DFT results

When CuCN (monoclinic) is measured, the density is 2.92 g/cm³. According to r²SCAN+D3(BJ), CuCN in P6mm has a density of 3.368 g/cm^3, a mean nearest-neighbour distance of 1.376 Å, a lattice parameter a of 3.267 Å, a lattice parameter c of 4.778 Å and an average distance from the Cu site to its 2 nearest neighbors of 1.808 Å.
According to DFT-r2SCAN, ZrAuCuAl in F-43m (in the ZrNiCuAl lattice) has a density of electronic states g(E) within roughly 0.2 eV on either side of the Fermi level of 0.306 states/eV per atom, a free-carrier plasma energy averaged over all directions of 5.586 eV and an orientation-averaged ρλ product of 12.45 10⁻¹⁶ Ω m².
According to DFT-PBEsol, RhAl6Ge2 in P-62m has a mean atomic volume of 16.3 Å³/atom.
According to DFT-HSE06, Zn8SeTe7 in P3m1 (biaxial ε_∥ = -3%, (10-10) plane) has a lowest Γ-point phonon frequency excluding acoustic modes (imaginary reported as negative) of 19.92 1/cm.
At the DFT-r2SCAN level, ZrAu2 in I4/mmm shows a mean atomic volume of 18.7 Å³/atom.
According to HISS, Lu2AsBi in R-3m (+2.4% (0001) biaxial strain, out-of-plane dimension fixed) (remark: without LO-TO splitting) has a maximum zone-center phonon frequency (no LO-TO splitting) of 154 1/cm.
According to HSE12s, TaNbV3 in Cm (under 12 GPa) has a calculated bandgap of 0.00 eV.
According to HSE03, CeTeCl in P4/nmm has a magnetization M of 0.33 Bohr magnetons per atom.